Calculated properties

Task: estimate the SCAN result for Cd2MgHg2ZnS6 (Cm) (-3% (001) biaxial strain).
Answer: calculated band gap Eg 1.10 eV

Q: What does GGA-PBEsol give for NiRhPt4Al6 (I4/mmm) (remark: without LO-TO splitting)?
A: The top zone-centre optical mode is 336 1/cm.

Task: estimate the HSE result for ZnLa2 (Cmcm) (in the MgLa2 lattice).
Answer: N(E) within ~0.2 eV of EF 0.983 states/eV per atom

Q: What does HSE06+D3(BJ) give for TiSnPtS6 (P3m1)?
A: The calculated smallest valence-to-conduction band gap at the same k-point is 0.962 eV.

Task: estimate the r2SCAN+D3(BJ) result for HfZrPtSe6 (P3m1) (+3.38% [11-20]/[1-100] shear strain).
Answer: average distance from each atom to its closest neighbor 2.608 Å, distance from zirconium to the closest atom in its first coordination shell 2.667 Å and longest Zr–neighbour distance in the first coordination sphere 2.697 Å

Task: estimate the r²SCAN result for RbKHgO2 (I4mm).
Answer: unit-cell parameter a 4.029 Å, unit cell dimension c 14.20 Å, volumetric mass density 5.148 g/cm^3 and average distance from each atom to its closest neighbor 2.278 Å

Task: estimate the PBEsol+DMFT result for chromium silicon tritelluride (CrSiTe3) (R-3) (+0.8% axial strain in the [1-100] direction).
Answer: largest long-lived d-shell local moment in the paramagnetic state 3.458 μB and largest instantaneous d-electron local moment 3.651 μB

Task: estimate the EAM (force field) result for PtCu2Al (I-4m2).
Answer: min. optical phonon freq. at Γ (imag. as negative) 128.6 1/cm